1. PtSb2 (P-3m1): r2SCAN+rVV10 N(E) within ~0.4 eV of E_F 0.454 states/eV per atom
2. MnFePtPd₉ (P3m1): GGA-PBE N(E) within ~0.4 eV of E_F 1.011 states/eV per atom, spin polarization near the Fermi level -17.24 %, maximum local spin moment 3.923 Bohr magnetons
3. HfNbTi₂O₈ (Cmm2), uniaxial [100] strain of -2%: GGA-PBEsol N(E) within ~0.4 eV of E_F 0.343 states/eV per atom, spin polarization near the Fermi level 42.47 %, maximum local spin moment 0.312 Bohr magnetons, strain energy 6.121 meV per atom, applied uniaxial stress (σ > 0 for tension) -8.543 GPa
4. HfZrN2 (P-3m1), P-3m1 order with 38% unlike pairs: GGA-PBE N(E) within ~0.4 eV of E_F 0.264 states/eV per atom, relative energy E_rel (reference: P3m1 ordering) 0.065 meV per atom